DFT results

| Formula | Case | Functional | Remark | Infrared intensity (per cell, field normal to the surface) [km/mol] |
|---|---|---|---|---|
| α-cristobalite SiO2(101) surface with 4.9 single silanol groups per nm² | band of the N-H stretch of hydrogen-bonded NH2 bonded to Mo (one mode per cell) at the reacting site after the step O-MoOCl3* + NH3 → O-MoOCl2(NH2)* + HCl (earlier: MoOCl4 binds at O-H and loses Cl as HCl), 1.6 nm² per periodic cell | DFT (PBEsol) | not checked against measurements; the product may have lower forms | 69 |